DFT results

HSE predicts that SrP3 (space group C2/m) has a volume of 22.4 Å³/atom.
r2SCAN+D3(BJ) predicts that Sn2S3Te (space group P-3m1) has a lattice constant a of 7.538 Å, a lattice constant c of 6.264 Å, a density of 4.969 g/cm³, a mean distance to the nearest neighbour of 2.644 Å, a shortest distance from S to its first shell of neighbours of 2.600 Å and a longest distance from S to its first shell of neighbours of 2.602 Å.
r²SCAN gives CaLaGaSi (space group Amm2) an electron-phonon coupling constant λ of 0.201 and an electrons' mean free path at 300 K of 8.395 nm.
PET-OMAD-S+D3(BJ) (machine-learned potential) predicts that HfZr2SSe5 (space group Cm) has a shear modulus (Hill average) of 32.26 GPa, a Young's modulus (Hill average) of 77.81 GPa, a highest zone-centre vibration of the computed cell of 303.5 cm⁻¹, an energy of mixing from Zr3SSe5 and Hf3SSe5 in the P31m structure of 0.659 meV/atom and a Poisson's ratio (Hill average) of 0.206.
TM predicts that MgZnTe2 (space group P-4m2) has a calculated band gap of 1.89 eV.
r²SCAN predicts that SrZn2 (space group Cmmm) (remark: doubtful: the cell's symmetry or starting geometry may have kept it from a lower structure) has a density of states within about 0.4 eV of the Fermi level of 0.667 states/eV per atom, a Drude plasma energy (mean over directions) of 6.018 eV and a resistivity times mean free path, ρλ (mean over directions) of 10.45 10⁻¹⁶ Ω m².
HSE predicts that HfTaCu (space group P4/mmm) has a formation energy of 0.05 eV/atom.
TPSS gives Pd3TeS3Se2 (space group Cm) a density of states within about 0.2 eV of the Fermi level of 0.398 states/eV per atom.